Simulation summary

Q: What does r2SCAN+rVV10 give for I-43d Y2C3(100) on Fm-3m CaS(100)?
A: The shortest interfacial contact distance is 2.54 Å and the potential step due to the interface dipole is 0.395 eV.

Q: What does r2SCAN+rVV10 give for WB2(0001) covered by Zn(0001)?
A: The interface separation energy is 3.24 J m-2, the shortest interfacial contact distance is 2.59 Å and the work function of the film minus that of the substrate is -0.694 eV.

Task: estimate the r2SCAN+rVV10 with HSE06 band edges result for the LiF(100)/La2O2S(0001) heterojunction, lattice match 2.
Answer: VBO (film − the substrate) -3.90 eV and CBO (film − the substrate) 3.87 eV

Q: What does r2SCAN give for Be1 P2 Zn2 (space group P42/nmc)?
A: The in-plane strain for the best match to the Si(001) substrate without symmetry breaking is 1.2 %, the minimum coincidence cell area A_min on Si(001) (misfit ≤ 2%) is 15 Å², the misfit strain for the best simple symmetry-preserving match to Si(001) is 1.2 % and the misfit strain for the best simple lattice match to Si(001) is 1.2 %.

Task: estimate the r2SCAN+rVV10 result for P2O5(100) covered by LiF(100).
Answer: interface separation energy 0.156 J m-2, shortest interfacial contact distance 2.16 Å and potential step due to the interface dipole 0.144 eV

Q: What does PBEsol give for YB2C4 (space group Ibam)?
A: The cell volume per atom is 10.9 A^3/atom.

Task: estimate the r2SCAN+rVV10 result for LiF(100) covered by YB6(110).
Answer: shortest interfacial contact distance 2.34 Å and potential step due to the interface dipole 1.17 eV

Q: What does PBEsol give for Cr1 Ta1 V1 (space group P4122)?
A: The cell volume per atom is 14.0 A^3/atom.

Q: What does r2SCAN+rVV10 with HSE06 band edges give for the MgO(100)/RbNdS2(0001) heterojunction (remark: 4f levels left out)?
A: The VBO (film − the substrate) is -3.79 eV and the CBO (film − the substrate) is -0.172 eV.

Q: What does r2SCAN+rVV10 with HSE06 band edges give for the CdO(100)/Gd3NbO7(010) heterojunction (remark: 4f levels left out)?
A: The VBO (film − the substrate) is -0.0337 eV and the CBO (film − the substrate) is -3.41 eV.

Q: What does r2SCAN+rVV10 with HSE06 band edges give for the KI(110)/KNdTe2(10-14) heterojunction (remark: 4f levels left out)?
A: The VBO (film − the substrate) is -1.66 eV and the CBO (film − the substrate) is 1.46 eV.

Q: What does r2SCAN give for Be4 Pt1 Rh1 (space group F222)?
A: The net spin moment is 0.00 μB per atom.

Q: What does r2SCAN+rVV10 give for PbI2(0001) [4H polytype] covered by Al(100)?
A: The shortest interfacial contact distance is 3.65 Å and the potential step due to the interface dipole is 0.138 eV.

Q: What does r2SCAN+rVV10 give for GaP(110) covered by CaS(100)?
A: The interface separation energy is 0.340 J m-2, the shortest interfacial contact distance is 2.48 Å and the potential step due to the interface dipole is -1.23 eV.

Task: estimate the r2SCAN+rVV10 with HSE06 band edges result for the SnO2(100)/Zr3N4(101) heterojunction.
Answer: VBO (film − the substrate) -2.29 eV and CBO (film − the substrate) -1.39 eV

Q: What does r2SCAN+rVV10 give for SrH2(100) covered by GaP(110)?
A: The interface separation energy is 1.23 J m-2, the shortest interfacial contact distance is 1.62 Å and the potential step due to the interface dipole is 1.67 eV.

Q: What does r2SCAN+rVV10 give for CsS(101) covered by LiBr(100)?
A: The interface separation energy is 0.146 J m-2, the shortest interfacial contact distance is 3.65 Å and the potential step due to the interface dipole is 0.691 eV.

Q: What does HSE06 with r2SCAN's spin-orbit shift give for 1L-BiOI/1L-phosphorene?
A: The calculated E_g(bottom layer) is 1.55 eV and the calculated E_g(top layer) is 2.01 eV.

Task: estimate the r2SCAN result for the (20-21) B1 Co2 Re3 Ta3 surface (space group P-62m).
Answer: surface energy per unit area 3.19 J m-2

Task: estimate the r2SCAN result for O10 Zr9 (space group Cm).
Answer: crystallographic density D_x 6.87 g cm⁻³, formation energy ΔE_cp relative to the most competing phases 38 meV/atom and cohesion energy 7.19 eV atom⁻¹

Q: What does HSE06 give for Cd3 O2 S14 Zn13 (space group P-4m2)?
A: The calculated band-gap energy is 1.45 eV.

Task: estimate the r2SCAN+rVV10 result for CuAlS2(101) covered by AgGaS2(110).
Answer: interface separation energy 0.586 J m-2, shortest interfacial contact distance 2.26 Å and potential step due to the interface dipole -0.621 eV

Q: What does r2SCAN+rVV10 give for tetragonal GeO2(110) covered by BaB2O4(11-20)?
A: The interface separation energy is 0.634 J m-2, the shortest interfacial contact distance is 1.78 Å and the potential step due to the interface dipole is -2.04 eV.

Task: estimate the r2SCAN+rVV10 result for Pnma CaZrO3(100) on Cmc21 Bi2SiO5(110).
Answer: interface separation energy 1.49 J m-2, shortest interfacial contact distance 2.08 Å and potential step due to the interface dipole 0.915 eV

Q: What does r2SCAN+rVV10 give for I41/amd WB(001) on Fm-3m TaN(100)?
A: The interface separation energy is 4.46 J m-2, the shortest interfacial contact distance is 2.38 Å and the work function of the film minus that of the substrate is 1.55 eV.

Q: What does a dielectric-dependent hybrid with spin–orbit coupling give for a BiAl0.25Ga0.75O3/NaSbO3 heterostructure on SrTiO3(001)?
A: The VBO (first layer − the second layer) is 1.67 eV, the calculated E_g(first layer) is 3.01 eV and the calculated E_g(second layer) is 3.31 eV.

Q: What does r2SCAN+rVV10 give for SrO(100) covered by Ru5Si3(010) (remark: this method failed a lab check: work of separation)?
A: The interface separation energy is 1.14 J m-2.

Q: What does HSE06 with spin–orbit coupling give for an In0.1875Ga0.8125As0.625Sb0.375/AlAsSb (56.25% Sb) heterostructure on InP(001)?
A: The CBO (second layer − the first layer) is 0.589 eV, the VBO (first layer − the second layer) is 0.339 eV, the calculated E_g(first layer) is 0.552 eV and the calculated E_g(second layer) is 1.48 eV.

Task: estimate the r2SCAN+rVV10 result for LaFeO3(100) covered by KMgF3(110).
Answer: interface separation energy 1.98 J m-2, shortest interfacial contact distance 1.97 Å and potential step due to the interface dipole -0.0112 eV

Task: estimate the r2SCAN result for Ti5Si3 on CdSe(0001).
Answer: interfacial energy -0.273 J m-2

Task: estimate the r2SCAN+rVV10 with HSE06 band edges result for P-4m2 AlGaAs2(001) [zincblende (100)] on P4mm PbTiO3(100).
Answer: VBO (film − the substrate) 1.50 eV and CBO (film − the substrate) 0.391 eV

Q: What does r2SCAN+rVV10 with HSE06 band edges give for MoTe2 monolayer contacted by Y(0001) (remark: this method failed a lab check: a barrier's change between two contacts, against spectra)?
A: The electron barrier height is 0.703 eV and the hole barrier height is 0.673 eV.